First-principles data

HSE06 predicts that nickel-site gold (Au<sub>Ni</sub>) in NiCo<sub>2</sub>Rb<sub>2</sub>S<sub>4</sub> in Fmmm (1/4 substitution) has a substitution energy of 2.14 eV.
PBEsol+DMFT predicts that a neutral Ru vacancy in Zr4Ru in I4/m (25-atom cell) has a largest lasting moment of a d shell in the paramagnet of 0.031 μB and a largest instantaneous moment of a d shell of 1.485 μB.
r²SCAN predicts that Al<sub>2</sub>Cu<sub>2</sub>S<sub>3</sub>Te in C2 has a volume of 20.3 Å³/atom.
PBEsol predicts that a slab cut parallel to the (100) plane of NbRb<sub>2</sub>O<sub>3</sub>F (~10 Å thick) has a lattice constant a of 3.987 Å, a lattice constant b of 14.41 Å, a mean distance to the nearest neighbour of 2.191 Å and a height between the outermost atoms of 8.402 Å.
HSE06 gives an ultrathin sheet of CdAg<sub>2</sub>P<sub>2</sub>S<sub>6</sub> an ionization energy of 6.76 eV.
PBEsol predicts that the (100) surface of NbNiSi2 in P4/nmm (3.5 Å film) has a work function of 4.68 eV.
r²SCAN gives Zn<sub>3</sub>Cu<sub>2</sub>Ni (10-10) in P-3m1 (7.1 Å thick film) a surface energy of 1.50 J/m2.
WC predicts that platinum-site nickel (Ni<sub>Pt</sub>) (14-fold site) in Pt<sub>3</sub>Sc<sub>2</sub>Ca in P4/mmm (1/12 substitution) has a density of states within about 0.4 eV of the Fermi level of 0.521 states/eV per atom.